unsupported 2-cation-layer (100) slab cleaved from ferroelectric o-Hf$_{0.5}$Zr$_{0.5}$O$_2$ (Pca21), 2 H$_2$O adsorbed for every 26 Å² of each face, alternately stacked Hf and Zr planes, polar direction parallel to c / one-shot HSE06 on r2SCAN+rVV10 orbitals and geometries (remark: the same calculation in r2SCAN+rVV10 missed its lab check; rough, as the bare film leaves this phase) / energy change from the bare film (per H2O taken up, negative if favorable): -0.988 eV
unsupported 6-cation-layer (011) slab cleaved from ferroelectric o-ZrO$_2$ (Pca21), [001] polar axis, 1×2 in-plane supercell, 1 extra O²⁻ on the positive surface and 1 missing from the negative surface per 76 Å² / LDA on r2SCAN+rVV10 geometries (remark: not checked against measurements; rough, as the bare film leaves this phase) / energy change from the bare film (per pair of charges put on the faces, negative if favorable): 2.797 eV
unsupported 8-cation-layer (011) slab cleaved from ferroelectric o-HfO$_2$ (Pca21), polar c direction, ε$_∥$ = -1.5% (biaxial), each 36 Å² cell carrying 1 extra OH⁻ on its positive surface and 1 extra H⁺ on its negative surface / PBEsol on r2SCAN+rVV10 geometries (remark: not checked against measurements; rough, as the bare film leaves this phase) / energy change from the bare film (per pair of charges put on the faces, taking up H2O, negative if favorable): -0.832 eV